First-principles data

Within r2SCAN, cerium-doped GeO$_2$ in the rutile (P42/mnm) structure (Ce on 4.17% of Ge sites, 1.5×10²¹ Ce atoms per cm³) (periodic charge-neutral dopants, lattice of the undoped crystal from r2SCAN, site point group mmm, no spin-orbit coupling) (remark: not checked against measurements; another form is close in energy, and other methods may prefer it) is found to have a calculated mean energy of the Ce f level in the gap (above the valence band edge) of 2.57 eV, a calculated bottom of the Ce f level in the gap (above the valence band edge) of 2.57 eV, a calculated top of the Ce f level in the gap (above the valence band edge) of 2.57 eV, a filling of the Ce f level in the gap of 0.0 % and a share on Ce of the Ce f level in the gap of 99 %.